Computed values

At the r2SCAN level, the inner-shell 2p electrons of Ti atoms in Ti2SbP (P63/mmc) (reference: titanium, in space group 194) shows a binding energy from the Fermi level of 454.14 eV, a binding energy shift of 0.34 eV, an initial state part of the shift of 0.42 eV and a screening part of the shift of -0.07 eV. At the r²SCAN and r²SCAN+rVV10 level, VBaCsS4 (Pnma) shows a highest polar longitudinal frequency of 530 cm-1. According to r2SCAN, RhGdSr3O6 (R-3c) has a rms displacement at 298 K (Sr, c) of 0.075 Å, a rms displacement at 298 K (Sr, perpendicular to c) of 0.075 Å, a rms displacement at 298 K (Gd, c) of 0.058 Å, a rms displacement at 298 K (Gd, perpendicular to c) of 0.067 Å, a rms displacement at 298 K (Rh, c) of 0.052 Å and a rms displacement at 298 K (Rh, perpendicular to c) of 0.058 Å. At the r2SCAN level, Ba2PO3N (Pnma) (at 300 K) shows a lattice thermal conductivity (a) of 1.3 W/(m K), a lattice thermal conductivity (b) of 1.4 W/(m K) and a lattice thermal conductivity (c) of 1.1 W/(m K).